DFT results

| crystal | symmetry | case | functional | remark | substitution energy [eV] |
|---|---|---|---|---|---|
| TaMoAs4 | Cm | Zr substituting for Ta, 1 in 6 | PET-OMat-S (machine-learned potential) | - | -0.84 |
| CrFeNi6 | P4/mmm, tetragonal | Au(Ni) defect (next to 2 Cr, 2 Fe and 8 Ni), 1 of 24 replaced | PET-OMat-S (machine-learned potential) | - | 0.66 |
| w-boron nitride | - | Se(B) defect, 1 of 24 replaced | r²SCAN-L | doubtful: it includes the strain energy of another functional's geometry | 14.30 |
| MgZrRh | Pnma | Pd substituting for Rh, 1 in 8 | r2SCAN meta-GGA | - | 0.20 |